Crystal  Symmetry  Theory  Remark  Formation energy [eV/atom]  experiment
triclinic GaAlNb3Ta5Ge2  P1, triclinic  DFT-r2SCAN  -  -0.34  -
monoclinic SiGe5P6  Cm, monoclinic  HSE06+D3(BJ)  -  -0.02  -
orthorhombic W4SiGe7  Imm2, orthorhombic  BLYP  doubtful: it includes the strain energy of another functional's geometry  0.37  -
cubic Pb3InO (lead indium oxide)  Pm-3m, cubic  DFT-HSE06  -  -0.22  -
SrCoO6I  P312  RPA@r2SCAN  -  -1.38  -
monoclinic CaN6 (calcium nitride)  P21/m, monoclinic  DFT-r2SCAN  doubtful: two programs disagree under PBEsol  -0.17  CaN6 (Fddd): formation enthalpy 3.5 kcal/mol (298 K)
YRhSi  P4/nmm  DFT-PBEsol  -  -1.06  -
HgGaAlSeTe3  P1  PBEsol+D3(BJ)  doubtful: it includes the strain energy of another functional's geometry  -0.28  -
Zr2Ni4ZnAl  P-3m1  AM05  -  -0.53  -
Cr2IrAu5  I4/mmm  rVV10  doubtful: it includes the strain energy of another functional's geometry  0.19  -
rhombohedral VMo2CrO6 (vanadium molybdenum chromium oxide)  R3, rhombohedral  MS1  doubtful: it includes the strain energy of another functional's geometry  -1.81  -
tetragonal intermetallic Ti3WPt2  P4/mmm, tetragonal  DFT-r2SCAN  -  -0.68  -
KSrI3  Cmcm  MS-B86bl  -  -1.70  -
CaBi2HfO6  R3  MACE-MPA-0 (machine-learned potential)  -  -2.44  -
tetragonal ZnPb4S3Se2  I4mm, tetragonal  DFT-r2SCAN  -  -0.62  -
trigonal Cd2MnI6 (cadmium manganese iodide)  P-31m, trigonal  MS2  doubtful: it includes the strain energy of another functional's geometry  -0.69  -
rhombohedral LaScN2 (lanthanum scandium nitride)  R3m, rhombohedral  PET-MAD-S 1.6 (machine-learned potential)  -  -1.77  -
tetragonal intermetallic PtGaAgZn  P4mm, tetragonal  rSCAN  -  -0.15  -
orthorhombic TiNb2Si6 (titanium niobium silicide)  C222, orthorhombic  DFT-HSE06  doubtful: it includes the strain energy of another functional's geometry  -0.62  -
rhombohedral SnGe5Pb2  R3m, rhombohedral  DFT-HSE06  -  0.21  -
Sr4SnAs  Cmcm  DFT-r2SCAN  -  -0.81  -
tetragonal SrZn2GaGe (strontium zinc gallium germanide)  I4mm, tetragonal  PET-OMAD-S (machine-learned potential)  -  -0.41  -
TaPt5  C2/m  vdW-DF3-opt1  -  -0.54  -
Cd4SeS2Te  Pm  PET-OMat-S+D3(BJ) (machine-learned potential)  -  -0.55  -